{"formula": "tantalum", "sg": "Im3̄m", "case": "point defect In_{Ta}, 1 in 32", "xc": "MACE-MPA-0 (machine-learned potential)", "ΔE_sub [eV]": 0.29}
{"formula": "TiCrCN", "sg": "R3m", "case": "(11-20) surface, 5.9 Å film", "xc": "PBEsol", "remark": "not the ground state", "WF [eV]": 4.05}
{"formula": "In2Ga2AlAs5", "sg": "R3m", "case": "(11-20) surface, 4.1 Å film", "xc": "SevenNet-0 (machine-learned potential)", "γ_surf [J/m^2]": 0.37}
{"formula": "VSn₂S₆", "sg": "C2/m", "xc": "PBE+D3(BJ)", "volume per atom [Å³ per atom]": 20.7}
{"formula": "Nb₆AlGa", "sg": "Pm3̄", "xc": "WC", "density of states within about 0.4 eV of the Fermi energy [states/eV per atom]": 1.280}
{"formula": "AgCu₇O₄", "sg": "P2/m", "xc": "PBEsol", "a [angstrom]": 4.294, "unit-cell parameter b [angstrom]": 5.731, "c [angstrom]": 6.488}
{"formula": "ZnRh2O4", "sg": "Fd-3m", "case": "neutral Rh vacancy, 56-atom cell, from the pure elements", "xc": "SevenNet-l3i5 (machine-learned potential)", "energy of formation [eV]": 0.88}
{"formula": "HfCoNiSi₂(100)", "sg": "I4̄m2", "case": "5.6 Å film", "xc": "LDA", "remark": "doubtful: it includes the strain energy of another functional's geometry", "γ_surf [J/m^2]": 2.91}
{"formula": "TaVO5", "sg": "P21/m", "case": "(010) surface, 5.6 Å film", "xc": "HSE06", "CBM depth below vacuum [eV]": 4.47}
{"formula": "Mg₃CdZn₂O₆", "sg": "P3m1", "xc": "HSE06+D3(BJ)-ATM", "calculated band-gap energy [eV]": 3.20}
{"formula": "MgZnO2", "sg": "R-3m", "xc": "r²SCAN", "volume per atom [Å³ per atom]": 9.5}
{"formula": "CuPt-ordered Ga₂PAs(112̄0)", "case": "5.9 Å film", "xc": "PBE0@PBE", "ionization potential [eV]": 5.89}
{"formula": "Cu₂Al₃", "sg": "P3̄m1", "case": "point defect Hg_{Al} (11-fold site), under +1.6% of biaxial strain in the (0001) plane, 1 in 27", "xc": "optB86b-vdW", "density of states within about 0.4 eV of the Fermi energy [states/eV per atom]": 0.291}
{"formula": "β-tin nitride", "xc": "PBE+D3(BJ)", "remark": "doubtful", "second-order elastic constant C11 [GPa]": 103.8, "second-order elastic constant C12 [GPa]": 142.2, "second-order elastic constant C13 [GPa]": 66.34, "second-order elastic constant C33 [GPa]": 235.8, "second-order elastic constant C44 [GPa]": 35.41}
{"formula": "antifluorite Rb2Se", "sg": "Fm-3m", "case": "(110) surface, 5.7 Å film", "xc": "PBE+D3", "ionization potential [eV]": 3.15}
{"formula": "Zr₄InAlN₂", "sg": "P6̄m2", "case": "under -2% of biaxial strain in the (0001) plane", "xc": "PBEsol", "a [angstrom]": 3.181, "c [angstrom]": 14.78}
{"formula": "zincblende aluminum phosphide(110)", "sg": "F4̄3m", "case": "15.6 Å film", "xc": "HSE06", "CBM depth below vacuum [eV]": 4.26}
{"formula": "MnVP₂(010)", "sg": "Pmn2₁", "case": "10.6 Å film", "xc": "PBEsol", "remark": "doubtful", "density of states within about 0.2 eV of the Fermi energy [states/eV per atom]": 0.838}
{"formula": "Bi₂In₂As₃Br₃", "case": "2D sheet", "xc": "HSE06@PBE", "remark": "doubtful", "CBM depth below vacuum [eV]": 4.80}
{"formula": "CoCu₂(0001)", "sg": "P3̄m1", "case": "19.0 Å film", "xc": "PBEsol", "WF [eV]": 5.00}
{"formula": "Bi2Te3", "sg": "R-3m", "case": "sheet, 2 layers", "xc": "vdW-DF-cx", "CBM depth below vacuum [eV]": 4.53, "measured": "Bi2Te3 (R-3m): electron affinity 5.2 eV"}
{"formula": "InAlPSb", "sg": "P3m1", "xc": "PET-OMat-S (machine-learned potential)", "second-order elastic constant C44 [GPa]": 19.27, "νH": 0.310, "HV (empirical estimate) [GPa]": 3.172, "polycrystalline P-wave velocity [km s⁻¹]": 4.179, "transverse wave speed cT in a polycrystalline solid [km s⁻¹]": 2.192, "Debye temperature derived from elastic moduli [K]": 240.4}
{"formula": "AgAl", "sg": "R-3m", "case": "(11-20) surface, 5.8 Å film", "xc": "WC", "WF [eV]": 3.86}
{"formula": "2H-molybdenum disulphide", "case": "point defect Sb_{Mo}, 25% Sb", "xc": "rev-vdW-DF2", "a [angstrom]": 3.245, "c [angstrom]": 12.46, "⟨dNN⟩ (dopant site, 6-fold coordination) [angstrom]": 2.615, "relative variation of the volume per atom [%]": 6.180}
{"formula": "WMoSe₄", "sg": "Pmmn", "case": "2D sheet, 1 layer", "xc": "r2SCAN+D3(BJ)-ATM", "ionization potential [eV]": 5.43}
{"formula": "Mn2AlB2 MAB phase", "sg": "Cmmm", "case": "Mo substituting for Mn, 25% Mo", "xc": "r²SCAN", "density of states within about 0.4 eV of the Fermi energy [states/eV per atom]": 0.524, "spin polarisation near the Fermi level [%]": -33.15, "net spin magnetization integrated over the cell [μ_B]": 6.518, "maximum site-projected spin moment [μ_B]": 2.504}
{"formula": "tantala(110)", "sg": "Cmmm", "case": "7.3 Å film", "xc": "LDA", "ionization potential [eV]": 6.92}
{"formula": "HgZn₃S₂Te₂", "sg": "P3m1", "case": "point defect I_{Te} (site 1 of 4), 1 in 12", "xc": "PBEsol", "ΔE_sub [eV]": 0.35}
{"formula": "AuGaAl(112̄0)", "sg": "R3̄m", "case": "4.3 Å film", "xc": "PBEsol", "remark": "doubtful", "density of states within about 0.2 eV of the Fermi energy [states/eV per atom]": 0.467}
{"formula": "Ga₄Al₄N₅P₃", "sg": "Pm", "xc": "PBE", "bulk elastic modulus [GPa]": 122}
{"formula": "HfTiSi₄(010)", "sg": "Amm2", "case": "7.2 Å film", "xc": "PBE", "mean nearest-neighbour distance [angstrom]": 2.497, "height difference between the highest and lowest nuclei in the film [angstrom]": 6.034, "shortest interatomic distance [angstrom]": 2.370}
{"formula": "HfZr₂SnSe₈", "sg": "C2/m", "xc": "PBE+D3(BJ)", "a [angstrom]": 13.81, "unit-cell parameter b [angstrom]": 3.748, "c [angstrom]": 13.10, "volumetric mass density [g/cm³]": 6.220, "mean nearest-neighbour distance [angstrom]": 2.673, "cell angle beta (conventional cell) [°]": 119.0}